Simulation summary

| formula | case | theory | remark | 3D migration barrier [eV] |
|---|---|---|---|---|
| zinc-blende AlAs | Nᵢ diffusion, net charge 0, unpaired electrons: 1 | RPA+ on HSE06's orbitals | The program warned of lost_moment | 1.72 |